Calculations on phosphorus trapped by the nickel vacancy in Ni3 Si1 [Pm-3m, No. 221] (P next to 11 Ni and 1 Si, one Si atom moved from its own site to a site of Ni) with r2SCAN meta-GGA yield a Bader charge of P of -0.28 e and a Bader volume of P of 12.3 Å³. With r2SCAN meta-GGA, we obtain for Si on In's site next to a vacancy of In in zinc-blende InP [F-43m] (charge -2) a Bader charge of P (one atom 1.1 Å from the defect's centre) of -0.92 e, a Bader charge of P (mean over 2 atoms 3.0 Å from the defect's centre) of -0.65 e, a Bader charge of P (mean over 2 atoms 3.1 Å from the defect's centre) of -1.02 e, a Bader charge of In (mean over 2 atoms 3.4 Å from the defect's centre) of 0.81 e, a Bader charge of In (mean over 2 atoms 3.5 Å from the defect's centre) of 0.79 e and a Bader charge of P (one atom 4.1 Å from the defect's centre) of -0.67 e.